Calculated properties

Within r2SCAN meta-GGA, Co2 Ge1 Na2 O6 in C2/m, No. 12 is found to have a magnetization M of 0.00 Bohr magnetons per atom.